Calculated properties

According to WC+SOC, a nanosheet of MoS2 has an electron effective mass of 0.42 m_e.
According to DFT-LDA, Na2GeO3 (Cmc2_1, #36) (at a pressure of 5 GPa) has an electron effective mass of 0.42 m_e.
According to mBJ, Zn5HgSe6 (Pm, #6) (+1% biaxial strain parallel to (001)) has an electron effective mass of 0.18 m_e.
At the r2SCAN+rVV10 level, AlIn4P5 (R3m, #160) (+2% [0001] uniaxial strain) shows an electron effective mass of 0.10 m_e.